| crystal | case | theory | remark | binding energy E$_b$ of the zirconium 3d5/2 level with respect to the vacuum level of the surface without adsorbates (calibrated to one measured line) [eV] |
|---|---|---|---|---|
| bare monoclinic ZrO2(-111) | surface Zr atom (bonded to 6 O, and to C of the adsorbate; 1.4 Å below the adsorbate-free surface's top heavy atom) beside intact adsorbed Ru(EtCp)2, coverage 0.75 per nm² | PBEsol ΔSCF on r²SCAN+rVV10 geometries | its lab check passed, but had no case like this; its calibration, in a metal, may not carry over; less sure for a transition metal in a compound | 186.41 |